Simulation summary

Calculations on a C-on-As substitution neighboring an As antisite on the Ga site (CAs–AsGa) in GaAs (global-minimum configuration found for each charge state) with HSE06 yield a V_rel (q = +1, EF = VBM) of -25.1 Å3, a relaxation volume at charge +1, Fermi level at the bottom of the conduction band of -6.4 Å3, a dE_f/dε_∥ ((001) biaxial strain, tension positive, charge state +1, EF = E_VBM) of 130 meV/%, a minimum ∂E_form/∂ε over orientations, uniaxial tension along [110] with lateral relaxation, charge state +1, Fermi level at Ev of 61 meV/% and an upper limit over orientations of the formation energy vs. tensile strain slope, uniaxial stress along [110], charge +1, Fermi energy at the valence band edge of 66 meV/%.

Calculations on interstitial B in CaF2 in Fm-3m (in the lowest form on its migration path) with r²SCAN (remark: a rival form or path lies close; not checked against measurements) yield a V_rel (q = -1, EF = VBM) of 22.7 Å3 and a relaxation volume at charge -1, Fermi level at the bottom of the conduction band of 12.0 Å3.

Calculations on an As antisite on the B site neighboring an As antisite on the B site (AsB–AsB) in cubic BAs in F-43m, No. 216 (global-minimum configuration found for each charge state) with r²SCAN (remark: not checked against measurements) yield an Ω_rel at q = 0 of 34.5 Å3, a minimum dE_f/dε over defect orientations for biaxial tensile strain in the (001) plane, charge state 0 of -536 meV/%, a max. slope of formation energy vs. (001) biaxial tensile strain across orientational variants of the defect, charge 0 of -327 meV/%, a lowest slope of formation energy vs. tensile strain among defect orientations, uniaxial stress along [110], charge 0 of -265 meV/% and a strain derivative of the defect formation energy for uniaxial stress along [110] (tensile strain positive), charge state 0, maximum over defect orientations of -96 meV/%.

Calculations on an Al-on-Zn substitution neighboring an Al-on-Zn substitution (AlZn–AlZn) in cubic ZnS (global-minimum configuration found for each charge state) with HSE06 (remark: the pair may not be bound; not checked against measurements) yield a V_rel (q = +2, EF = VBM) of 6.1 Å3, a relaxation volume at charge +2, Fermi level at the bottom of the conduction band of 26.4 Å3, a lowest (most negative or least positive) strain derivative of the formation energy among defect orientations, (001) biaxial tension, charge state +2, Fermi level at the valence band maximum of -26 meV/%, a maximum dE_f/dε over defect orientations for biaxial tensile strain in the (001) plane, q = +2, EF at the VBM of -20 meV/%, a minimum ∂E_form/∂ε over orientations, uniaxial tension along [110] with lateral relaxation, charge state +2, Fermi level at Ev of -13 meV/% and an upper limit over orientations of the formation energy vs. tensile strain slope, uniaxial stress along [110], charge +2, Fermi energy at the valence band edge of -9 meV/%.

With r²SCAN, we obtain for an O vacancy neighboring a F-on-O substitution (VO–FO) in ZrSiO4 in I4_1/amd, No. 141 (global-minimum configuration found for each charge state) (remark: not checked against measurements) a V_rel (q = +3, EF = VBM) of 5.1 Å3, a relaxation volume at charge +3, Fermi level at the bottom of the conduction band of 18.4 Å3, a dE_f/dε_∥ ((001) biaxial strain, tension positive, charge state +3, EF = E_VBM) of -103 meV/%, a minimum ∂E_form/∂ε over orientations, uniaxial tension along [100] with lateral relaxation, charge state +3, Fermi level at Ev of -84 meV/% and an upper limit over orientations of the formation energy vs. tensile strain slope, uniaxial stress along [100], charge +3, Fermi energy at the valence band edge of -14 meV/%.

With DD-r2SCAN, we obtain for a N-on-O substitution neighboring a N-on-O substitution (NO–NO) in monoclinic ZrO2 in P2_1/c, No. 14 (global-minimum configuration found for each charge state) (remark: not checked against measurements) a V_rel (q = +3, EF = VBM) of 3.0 Å3 and a relaxation volume at charge +3, Fermi level at the bottom of the conduction band of 4.0 Å3.

Calculations on a B-on-C substitution neighboring an Al-on-Si substitution (BC–AlSi) in 4H-SiC in P6_3mc, No. 186 (global-minimum configuration found for each charge state) with r²SCAN (remark: not checked against measurements) yield an Ω_rel at q = 0 of 8.1 Å3, a strain derivative of the formation energy in charge state 0 under tensile biaxial strain in the (001) plane of -158 meV/%, a lowest slope of formation energy vs. tensile strain among defect orientations, uniaxial stress along [100], charge 0 of -142 meV/% and a strain derivative of the defect formation energy for uniaxial stress along [100] (tensile strain positive), charge state 0, maximum over defect orientations of -24 meV/%.

With r²SCAN, we obtain for C at a vacancy of Ni near Ni on Si's site in NiSi2 in Fm-3m, No. 225 (remark: the real crystal may never be dilute in its defects; may depend on the cell's size) an Ω_rel (supercell size: 192 sites) of -6.8 Å3, a d_min(defect–Si) of 1.82 Å and a QTAIM charge of the C defect atom of -2.65 e.

Calculations on N on P's site next to Si on Ga's site in zinc-blende GaP in F-43m (in its lowest form at each charge) with DD-r2SCAN (remark: not checked against measurements) yield a V_rel (q = -1, EF = VBM) of -18.8 Å3, a relaxation volume at charge -1, Fermi level at the bottom of the conduction band of -15.9 Å3, a lowest (most negative or least positive) strain derivative of the formation energy among defect orientations, (001) biaxial tension, charge state -1, Fermi level at the valence band maximum of 89 meV/%, a maximum dE_f/dε over defect orientations for biaxial tensile strain in the (001) plane, q = -1, EF at the VBM of 187 meV/%, a minimum ∂E_form/∂ε over orientations, uniaxial tension along [110] with lateral relaxation, charge state -1, Fermi level at Ev of -39 meV/% and an upper limit over orientations of the formation energy vs. tensile strain slope, uniaxial stress along [110], charge -1, Fermi energy at the valence band edge of 126 meV/%.

With r²SCAN, we obtain for a Mg-on-Hf substitution neighboring an In-on-Hf substitution (MgHf–InHf) in m-HfO2 (global-minimum configuration found for each charge state) (remark: the pair may not be bound; not checked against measurements) a V_rel (q = -3, EF = VBM) of 8.0 Å3, a relaxation volume at charge -3, Fermi level at the bottom of the conduction band of 5.4 Å3, a dE_f/dε_∥ ((001) biaxial strain, tension positive, charge state -3, EF = E_VBM) of -135 meV/% and a rate of change of formation energy with axial tensile strain, stress applied along [100] only, charge -3, electron chemical potential at the valence band maximum of -154 meV/%.

Calculations on a Be-on-Ta substitution (BeTa) in rock-salt TaC with r²SCAN (remark: not checked against measurements) yield a defect relaxation volume of -2.6 Å3, a strain derivative of the formation energy under tensile biaxial strain in the (001) plane of 90 meV/% and a dE_f/dε (uniaxial stress ∥ [100], tensile ε > 0) of 38 meV/%.

Calculations on a F-on-O substitution neighboring a B-on-Be substitution (FO–BBe) in wurtzite BeO in P6_3mc, No. 186 (global-minimum configuration found for each charge state) with HSE06 (remark: not checked against measurements) yield a V_rel (q = -1, EF = VBM) of 10.7 Å3, a relaxation volume at charge -1, Fermi level at the bottom of the conduction band of 2.7 Å3, a dE_f/dε_∥ ((001) biaxial strain, tension positive, charge state -1, EF = E_VBM) of -339 meV/%, a minimum ∂E_form/∂ε over orientations, uniaxial tension along [100] with lateral relaxation, charge state -1, Fermi level at Ev of -147 meV/% and an upper limit over orientations of the formation energy vs. tensile strain slope, uniaxial stress along [100], charge -1, Fermi energy at the valence band edge of -93 meV/%.

Calculations on an interstitial B atom (B_i) in Ti2N in P4_2/mnm, No. 136 (most favorable position, B surrounded by 6 Ti and 2 N atoms) with r²SCAN (remark: rough, from a coarse k-mesh) yield a defect relaxation volume of 5.3 Å3.

With HSE06, we obtain for a Ge-on-Al substitution neighboring a Ca-on-Al substitution (GeAl–CaAl) in alpha-Al2O3 in R-3c, No. 167 (global-minimum configuration found for each charge state) (remark: not checked against measurements) an Ω_rel at q = 0 of 13.0 Å3, a strain derivative of the formation energy in charge state 0 under tensile biaxial strain in the (001) plane of -407 meV/% and a strain derivative of the defect formation energy under uniaxial tension along [100], charge state 0 of -143 meV/%.

Calculations on a S-on-O substitution neighboring a Mg-on-Ga substitution (SO–MgGa) in β-Ga2O3 in C2/m, No. 12 (global-minimum configuration found for each charge state) with DD-r2SCAN (remark: not checked against measurements) yield a V_rel (q = +1, EF = VBM) of 12.1 Å3, a relaxation volume at charge +1, Fermi level at the bottom of the conduction band of 19.3 Å3, a dE_f/dε_∥ ((001) biaxial strain, tension positive, charge state +1, EF = E_VBM) of -138 meV/% and a rate of change of formation energy with axial tensile strain, stress applied along [100] only, charge +1, electron chemical potential at the valence band maximum of 14 meV/%.

With r²SCAN, we obtain for interstitial Au in wurtzite ZnO in P63mc (in the lowest form on its migration path) (remark: a rival form or path lies close; not checked against measurements) a V_rel (q = +1, EF = VBM) of 22.2 Å3 and a relaxation volume at charge +1, Fermi level at the bottom of the conduction band of 23.9 Å3.

Calculations on C migration by the interstitial mechanism in Au in Fm-3m (at the highest saddle for diffusion in three dimensions, C next to 3 Au) with r²SCAN (remark: rough, from a coarse k-mesh) yield a defect relaxation volume of 11.4 Å3.

With HSE06, we obtain for an interstitial Pd atom (Pd_i) in anatase (TiO2) (most stable configuration on the diffusion path) (remark: not checked against measurements) a V_rel (q = +2, EF = VBM) of 9.6 Å3 and a relaxation volume at charge +2, Fermi level at the bottom of the conduction band of 9.2 Å3.

Calculations on an interstitial Si atom (Si_i) in cubic BN (most stable configuration on the diffusion path) with PBEsol (remark: not checked against measurements) yield an Ω_rel at q = 0 of 17.7 Å3.

With r²SCAN, we obtain for an interstitial Pt atom (Pt_i) in MgO (most stable configuration on the diffusion path) (remark: not checked against measurements) a V_rel (q = +2, EF = VBM) of 35.1 Å3 and a relaxation volume at charge +2, Fermi level at the bottom of the conduction band of 54.7 Å3.

With DD-r2SCAN, we obtain for a Sc-on-Y substitution (ScY) in C-type Y2O3 (global-minimum configuration found for each charge state) (remark: not checked against measurements) an Ω_rel at q = 0 of -7.9 Å3, a strain derivative of the formation energy in charge state 0 under tensile biaxial strain in the (001) plane of 77 meV/%, a lowest slope of formation energy vs. tensile strain among defect orientations, uniaxial stress along [110], charge 0 of 23 meV/% and a strain derivative of the defect formation energy for uniaxial stress along [110] (tensile strain positive), charge state 0, maximum over defect orientations of 40 meV/%.

Calculations on the rearranged defect that replaces one Al with C in Pd2Al3 in P-3m1, No. 164 with r²SCAN yield an Ω_rel (supercell size: 180 sites) of -4.0 Å3, a d_min(defect–Al) of 1.96 Å and a QTAIM charge of the C defect atom of -2.54 e.

Calculations on a vacancy neighboring vanadium on a lattice site in Ta in Im-3m, No. 229 (most stable configuration on the diffusion path) with PBEsol (remark: a rival form or path lies close; this method missed its lab check) yield a defect relaxation volume of -12.4 Å3.

With HSE06, we obtain for a Ti-on-Zn substitution (TiZn) in ZnTe (global-minimum configuration found for each charge state) (remark: not checked against measurements) a V_rel (q = +1, EF = VBM) of 12.5 Å3, a relaxation volume at charge +1, Fermi level at the bottom of the conduction band of 30.0 Å3, a lowest (most negative or least positive) strain derivative of the formation energy among defect orientations, (001) biaxial tension, charge state +1, Fermi level at the valence band maximum of -40 meV/%, a maximum dE_f/dε over defect orientations for biaxial tensile strain in the (001) plane, q = +1, EF at the VBM of -23 meV/%, a minimum ∂E_form/∂ε over orientations, uniaxial tension along [110] with lateral relaxation, charge state +1, Fermi level at Ev of -20 meV/% and an upper limit over orientations of the formation energy vs. tensile strain slope, uniaxial stress along [110], charge +1, Fermi energy at the valence band edge of -11 meV/%.

With r²SCAN, we obtain for a vacancy neighboring Ga on a lattice site (VGe–GaGe) in Ge (global-minimum configuration found for each charge state) an Ω_rel at q = 0 of -12.6 Å3, a minimum dE_f/dε over defect orientations for biaxial tensile strain in the (001) plane, charge state 0 of 56 meV/%, a max. slope of formation energy vs. (001) biaxial tensile strain across orientational variants of the defect, charge 0 of 108 meV/%, a lowest slope of formation energy vs. tensile strain among defect orientations, uniaxial stress along [110], charge 0 of 15 meV/% and a strain derivative of the defect formation energy for uniaxial stress along [110] (tensile strain positive), charge state 0, maximum over defect orientations of 82 meV/%.

With r²SCAN, we obtain for a Cd-on-Ga substitution neighboring a Cd-on-Ga substitution (CdGa–CdGa) in GaN (global-minimum configuration found for each charge state) (remark: not checked against measurements) an Ω_rel at q = 0 of 16.2 Å3, a strain derivative of the formation energy in charge state 0 under tensile biaxial strain in the (001) plane of -305 meV/%, a lowest slope of formation energy vs. tensile strain among defect orientations, uniaxial stress along [100], charge 0 of -114 meV/% and a strain derivative of the defect formation energy for uniaxial stress along [100] (tensile strain positive), charge state 0, maximum over defect orientations of -80 meV/%.

With HSE06, we obtain for a vacancy neighboring Sn on a lattice site (VC–SnC) in diamond (C) (global-minimum configuration found for each charge state) a V_rel (q = -1, EF = VBM) of 10.7 Å3, a relaxation volume at charge -1, Fermi level at the bottom of the conduction band of 9.9 Å3, a lowest (most negative or least positive) strain derivative of the formation energy among defect orientations, (001) biaxial tension, charge state -1, Fermi level at the valence band maximum of -582 meV/%, a maximum dE_f/dε over defect orientations for biaxial tensile strain in the (001) plane, q = -1, EF at the VBM of -540 meV/%, a minimum ∂E_form/∂ε over orientations, uniaxial tension along [110] with lateral relaxation, charge state -1, Fermi level at Ev of -460 meV/% and an upper limit over orientations of the formation energy vs. tensile strain slope, uniaxial stress along [110], charge -1, Fermi energy at the valence band edge of -116 meV/%.

Calculations on a Ga-on-Si substitution neighboring a B-on-Si substitution (GaSi–BSi) in α-quartz SiO2 (global-minimum configuration found for each charge state) with HSE06 (remark: not checked against measurements) yield a V_rel (q = -1, EF = VBM) of -4.2 Å3 and a relaxation volume at charge -1, Fermi level at the bottom of the conduction band of -21.0 Å3.

With DD-r2SCAN, we obtain for an O vacancy neighboring a La-on-Hf substitution (VO–LaHf) in HfSiO4 in I4_1/amd, No. 141 (global-minimum configuration found for each charge state) (remark: not checked against measurements) a V_rel (q = -2, EF = VBM) of 14.3 Å3 and a relaxation volume at charge -2, Fermi level at the bottom of the conduction band of 6.5 Å3.

Calculations on a Ti-on-Hf substitution neighboring an Al-on-Hf substitution (TiHf–AlHf) in HfZrO4 in Pc, No. 7 (atomically ordered alloy, global-minimum geometry for each charge state q) with HSE06 (remark: the pair may not be bound; not checked against measurements) yield a V_rel (q = -3, EF = VBM) of 3.0 Å3 and a relaxation volume at charge -3, Fermi level at the bottom of the conduction band of -2.2 Å3.

With DD-r2SCAN, we obtain for a N vacancy neighboring an Y-on-Al substitution (VN–YAl) in AlN (global-minimum configuration found for each charge state) (remark: the spin is unsure; not checked against measurements) a V_rel (q = -1, EF = VBM) of 11.6 Å3, a relaxation volume at charge -1, Fermi level at the bottom of the conduction band of 4.5 Å3, a dE_f/dε_∥ ((001) biaxial strain, tension positive, charge state -1, EF = E_VBM) of -379 meV/%, a minimum ∂E_form/∂ε over orientations, uniaxial tension along [100] with lateral relaxation, charge state -1, Fermi level at Ev of -162 meV/% and an upper limit over orientations of the formation energy vs. tensile strain slope, uniaxial stress along [100], charge -1, Fermi energy at the valence band edge of -121 meV/%.

Calculations on an Al vacancy neighboring a Si-on-Al substitution (VAl–SiAl) in AlAs (global-minimum configuration found for each charge state) with r²SCAN (remark: not checked against measurements) yield a V_rel (q = -2, EF = VBM) of -14.7 Å3, a relaxation volume at charge -2, Fermi level at the bottom of the conduction band of -8.4 Å3, a lowest (most negative or least positive) strain derivative of the formation energy among defect orientations, (001) biaxial tension, charge state -2, Fermi level at the valence band maximum of 60 meV/%, a maximum dE_f/dε over defect orientations for biaxial tensile strain in the (001) plane, q = -2, EF at the VBM of 79 meV/%, a minimum ∂E_form/∂ε over orientations, uniaxial tension along [110] with lateral relaxation, charge state -2, Fermi level at Ev of 26 meV/% and an upper limit over orientations of the formation energy vs. tensile strain slope, uniaxial stress along [110], charge -2, Fermi energy at the valence band edge of 40 meV/%.